[GGA-PBEsol] adsorbed Pt monomer on compressively strained Ti(0001) (1.5%, biaxial) (remark: the program warned about an electronic state): distance to the nearest Ti atom (at its lowest site) = 2.44 Å, height above the clean surface's outermost atom (at its lowest site) = 1.71 Å, magnitude of its Hirshfeld spin moment (at its lowest site) = 0.01 μB
[HSE] rutile stannic oxide (P4_2/mnm), Ga–vacancy complex (Ga_Sn–V_O), charge +2, spin 1/2, about Cs symmetry, nucleus: O with 1 Ga at 2.19 Å and 2 Sn at 2.20 to 2.21 Å, with the most spin: net p spin on the atom (in its PAW sphere) = 0.721 electrons
[r²SCAN+rVV10] amorphous SiBCN with 8% H (modelled as Si28B24N54C8H10), reaction B-N + CH3OH → B-OCH3 + H-N of one molecule with one B-N bond, at one 1.51 Å bond picked as typical, with the attacked B bonded to 2 N and 1 C, and the leaving N to 1 B and 2 Si at angles of 124° and 140° to the bond, at the transition state (remark: the glass is a bond-switching model; the attacked bond doesn't fully break): Bader charge of the attacked B = 2.20 e, Bader charge of the leaving N = -2.13 e, Bader charge of the molecule's O = -1.31 e, Bader charge of the transferred H = 0.60 e
[r²SCAN] a-InZnO (In:Zn = 1:5), Zn atom (bonded to 4 O; 2.72 Å from the defect) at an O vacancy holding one H (charge +1; as H on metal; the missing O was bonded to 1 In and 3 Zn; nearest metals Zn at 2.0 Å, Zn at 2.2 Å, In at 2.6 Å, Zn at 2.7 Å and Zn at 3.2 Å) (remark: not checked against measurements; a learned potential made the glass; without the cell's charged background, about 0.2 eV higher per unit of positive charge; with the core hole its sign may differ): initial-state Zn 1s binding-energy shift (relative to its element's mean in the defect-free film) = 0.58 eV, initial-state Zn 1s binding-energy shift (relative to the same atom without the defect) = 0.44 eV
[G0W0@ωB97X-D3(BJ)//ωB97X-D3(BJ)] gaseous Rh(O2CH), name: (formato)rhodium (remark: not checked against measurements): binding energy of occupied level 7 (counted from the highest, with levels of like energy grouped) = 11.1 eV, binding energy of occupied level 8 (counted from the highest, with levels of like energy grouped) = 11.3 eV, binding energy of occupied level 9 (counted from the highest, with levels of like energy grouped) = 11.9 eV, binding energy of occupied level 10 (counted from the highest, with levels of like energy grouped) = 14.7 eV, binding energy of occupied level 11 (counted from the highest, with levels of like energy grouped) = 15.4 eV, binding energy of occupied level 12 (counted from the highest, with levels of like energy grouped) = 16.3 eV
[r²SCAN] amorphous Ga2O3, Ga atom (neighbours O at 1.83, 1.87 and 1.87 Å; H at 1.69 Å; nearest metal Ga at 2.99 Å; 1.69 Å from the defect) at an O vacancy holding one H (charge +1; as H on metal; the missing O was bonded to 3 Ga; nearest metals Ga at 1.7 Å, Ga at 1.9 Å, Ga at 2.8 Å, Ga at 2.9 Å and Ga at 3.2 Å) (remark: such values missed their lab check; a learned potential made the glass; the sign means little, as η is near 1): quadrupole coupling C_Q of ⁷¹Ga = -10.4 MHz, field-gradient asymmetry η = 0.96
[r²SCAN ΔSCF on r²SCAN+rVV10 geometries] clean monoclinic HfO2(-111) slab, F atom (bonded to Hf of the surface) of reacted SiMe3F (split into C3H9Si (on O) and F (on Hf)), coverage = 0.76/nm2 (remark: its lab check passed, but had no case like this; other products may be lower): core-level F 1s binding energy (from the vacuum level of the adsorbate-free surface, calibrated to one measured line) = 689.18 eV
[HSE06 ΔSCF on r²SCAN+rVV10 geometries] bare Si0.5Ge0.5(100) in the p(2×2) buckled-dimer reconstruction, Cl atom (bonded to Ge of the surface) of reacted ClF3 (split into Cl (on Ge) and 3 × F (on Si)), coverage = 0.82/nm2 (remark: one random arrangement of the alloy; other products may be lower): core-level Cl 2p3/2 binding energy (from the vacuum level of the adsorbate-free surface, calibrated to one measured line) = 203.19 eV
[RPBE on r²SCAN geometries] zirconium disilicide (ZrSi2) (Cmcm), Sc-for-Zr substitution (remark: not checked against measurements): solution energy (against bulk Sc and bulk Zr) = 0.18 eV
[transition-state theory on PBEsol] Ir adatom on Al(110) (remark: the same calculation in r2SCAN+rVV10 missed its lab check on barriers; the adatom is metastable, as it's lower once it enters or rearranges the surface; the prefactor is assumed, and may be tenfold off): rate per path of hopping in the second easiest direction (25 °C) = 1.1e-23 s⁻¹, rate per path of hopping in the second easiest direction (100 °C) = 2.2e-16 s⁻¹, rate per path of hopping in the second easiest direction (250 °C) = 4.7e-08 s⁻¹, rate per path of hopping in the second easiest direction (400 °C) = 0.0021 s⁻¹
[r²SCAN-D4/SMD//B3LYP-D4] F⁻-induced Ge-Ge bond breaking in Ge(GeH3)(OH)2-GeH3 (a germanium cluster model) in water, associative attack at 1 molar etchant, with 2 more water molecules included explicitly (remark: this method missed its lab check; ωB97M-V's barriers for Ge and SiGe are far above those from measured etch rates): Gibbs energy barrier at 25 °C (largest rise from the reactants or any minimum reached first) = 86.7 kJ/mol, log10 of the Eyring rate per bond in s⁻¹ (25 °C, 1 mol/L of etchant) = -2.4
[RPBE//r²SCAN+rVV10] hydroxylated monoclinic ZrO2(-111), with 2.3 terminal OH, 2.3 bridging OH and 2.3 H2O per nm², reaction O-H* + AlCl3 → O-AlCl2* + HCl (first ligand exchange), 1.33 nm² cell (remark: r2SCAN+rVV10 missed its lab check on barriers; a higher saddle may lie on the way; other bonds change too): activation barrier (from the adsorbed state) = 1.07 eV, transition-state energy (relative to the separated reactants) = -0.56 eV, reverse barrier (from the adsorbed products) = 0.52 eV, overall barrier (largest rise from any state to a later one, desorption included) = 1.07 eV
[r²SCAN] ruthenium aluminide (RuAl) (Pm-3m), C-N interstitial pair, CsCl type structure, 108-site supercell, 4.21 Å apart, sharing 1 host neighbour, C beside 2 Al and 4 Ru, N beside 2 Al and 4 Ru (remark: not checked against measurements): binding energy (positive if they attract) = 0.000 eV
[r²SCAN+rVV10] amorphous InGaZnO4 surface with 6.9 OH groups per nm², band of the rock of CH3 bonded to Sn (the lower in wavenumber of 2 such; 3 modes per cell) at the reacting site before the step O-SnMe3* + H2O → O-SnMe2(OH)* + CH4 (earlier: SnMe4 binds at O-H and loses Me as CH4), cell area 1.2 nm² (remark: such values missed their lab check in r2SCAN+rVV10; one small patch, and a learned potential made the glass): harmonic wavenumber (intensity-weighted mean) = 724 cm-1, harmonic wavenumber with D in place of H = 550 cm-1
[B3LYP-D4/C-PCM] the aqueous oxidation of the Ge-H bond of Ge(SiH3)3-H (a cluster model of SiGe) by ClO⁻, 3 further explicit waters, etchant at 1 mol/L, one-step oxidation (remark: this method missed its lab check; B3LYP-D4 and ωB97M-V disagree, so the saddle may be misplaced; only the oxidant's O transfer was searched, and its Cl transfer may be much faster; ωB97M-V's barriers for Ge and SiGe are far above those from measured etch rates): Gibbs energy rise at 25 °C (between the two points that set ωB97M-V's barrier) = 75.7 kJ/mol
[r²SCAN with half a core hole] a-InGaO (In:Ga = 2:1), mean spectrum of 8 random O atoms, defect-free quenched configuration #8, spectral broadening 1 eV, measured ZnO peak used as the energy calibration standard (remark: not checked against measurements; a learned potential made the glass): peak cross-section of the O K-edge absorption (1st of 2 peaks) = 0.95 Mb, peak cross-section of the O K-edge absorption (2nd of 2 peaks) = 0.94 Mb
[PBE0-D3(BJ)//ωB97X-D3(BJ)] reactant complex of the gas-phase protolysis Mo((CH3)3CN)2(N(CH3)2)2 + H2O2 → Mo((CH3)3CN)2(N(CH3)2)(OOH) + HN(CH3)2, calculated as a singlet (remark: not checked against measurements): enthalpy at 298 K relative to the separated reactants = -33.1 kJ/mol
[ωB97X-D3(BJ)] the gas-phase ligand exchange MoHCp(CO)3 + Al(CH3)3 → MoH(CH3)(CO)3 + Al(CH3)2Cp: Mo-C distance (reacting bond in the first reactant) = 2.31 Å, Mo-C Mayer bond order (reacting bond in the first reactant) = 1.96, Hirshfeld charge on the Mo in the first reactant = 0.30 e, Al-C distance (reacting bond in the second reactant) = 1.96 Å, Al-C Mayer bond order (reacting bond in the second reactant) = 1.05, Hirshfeld charge on the Al in the second reactant = 0.59 e
[r²SCAN+rVV10] OSG (SiCOH) with one methyl group per Si atom (modeled as Si22C22O33H66), one Cl2 molecule, TS geometry at one supercell's bottleneck, centred 1.17 Å from the nearest atom of the empty host, with a closest Cl–H contact of 2.51 Å (remark: the glass is a bond-switching model; for the intact gas, which may also react with the glass; one of the path's saddles is unconfirmed, so the barrier may be too low; the top is approximate, as no saddle converged): harmonic wavenumber of the guest with the glass held still (highest mode) = 530 cm-1, harmonic wavenumber of the guest with the glass held still (2nd highest mode) = 150 cm-1, harmonic wavenumber of the guest with the glass held still (3rd highest mode) = 110 cm-1, harmonic wavenumber of the guest with the glass held still (4th highest mode) = 100 cm-1, harmonic wavenumber of the guest with the glass held still (5th highest mode) = 70 cm-1
[r²SCAN+rVV10] Si40C44H60 model of a-SiC:H at 42 at% H, reaction Si-CH3 + HBr → Si-Br + CH4 of one molecule with one Si-CH3 bond, at one 1.89 Å bond picked as typical, with the attacked Si bonded to 3 C and 1 Si, and the leaving C to 3 H and 1 Si at angles of 107°, 107° and 119° to the bond (remark: barely checked against measurements; the glass is a bond-switching model; probably about 0.2 eV too low, to judge by coupled cluster on molecules; the highest of 2 saddles): transition-state energy (relative to the free gas and the empty glass) = 1.39 eV, activation barrier (from the molecule's lowest state beside the bond) = 1.95 eV
[ωB97M-V/C-PCM//B3LYP-D4] aqueous Si-O bond rupture in the Si(NH2)3-OSiH3 cluster model of Si oxynitride with H2F3⁻ as the etching species, associative attack at 1 molar etchant, with 3 more water molecules included explicitly (remark: this method missed its lab check; probably overstates the barrier, as another protonated group would leave first): Gibbs energy barrier at 25 °C (largest rise from the reactants or any minimum reached first, even off the path) = 77.5 kJ/mol, log10 of the Eyring rate per bond in s⁻¹ (25 °C, 1 mol/L of etchant) = -0.8
[r²SCAN-D4//ωB97X-D3(BJ)] the gas-phase ligand exchange SiH2I2 + SiCl(CH3)3 → SiHClI2 + SiH(CH3)3 (remark: not checked against measurements): activation enthalpy at 298 K (from separated reactants, singlet path) = 166.5 kJ/mol
[r²SCAN+rVV10 with PBEsol's Born charges and ε∞] 8-formula-unit BaTiO3 perovskite supercell with 1 La substituted for Ba and 1 Sc for Ti, single stress-free SQS, space group R3m, pseudocubic axes a ≤ b ≤ c, single-domain response at 0 K and constant strain (remark: this method missed its lab check; the cell is polar, so this may be a frozen ferroelectric's response): mean static permittivity = 53.1, static permittivity along a = 53.1, static permittivity along b = 53.1, static permittivity along c = 53.1
[r²SCAN on HSE06 geometries] wurtzite gallium(III) nitride, Be–vacancy complex (Be_Ga–V_Ga), charge -1, spin 3/2, about C1 symmetry, nucleus: Ga with 4 N at 1.93 to 1.95 Å, 3.93 Å from the atom with the most spin: net spin on the atom (in its Voronoi cell) = -0.004 electrons